We ran GGA-PBEsol on TiSi3O8 [P2/m] (remark: without LO-TO splitting) and found that its highest phonon wavenumber at q = 0 (without LO–TO splitting) is 926 cm^-1.

We ran PET-OMat-S (machine-learned potential) on Ta2Ga [P63/mmc] and found that its bulk elastic modulus is 169 GPa.